Compound & Case & Functional & Remark & Result \\
\hline
GaAs (gallium(III) arsenide) & aluminum interstitial (Al$_\text{i}$), charge state +3, free-carrier scattering neglected & r2SCAN + T-matrix and Boltzmann transport & this method missed its lab check on dopants that give free carriers; the defect's scattering is probably a little low & lattice contribution to the thermal conductivity at 300 K with 1 × 10¹⁷ defects per cm³ 42.5 W/mK; κ$_{ph}$ (T = 300 K, n$_{def}$ = 1 × 10¹⁸ cm⁻³) 42.2 W/mK; phonon thermal conductivity at 300 K and a defect density of 1 × 10¹⁹ cm⁻³ 39.1 W/mK; lattice thermal conductivity κ$_{L}$ (300 K, 1e20 defects/cm³) 26.3 W/mK; lattice thermal conductivity at 300 K for a defect concentration of 1 × 10²¹ cm⁻³ 12.8 W/mK \\
PEt3 adsorbed on bare Cu(111) & intact molecule, surface coverage 0.67 nm^-2 & r2SCAN+rVV10 & - & sum of the net atomic Bader charges over the adsorbate 0.21 e; change in work function on adsorption (ΔΦ) -1.10 eV \\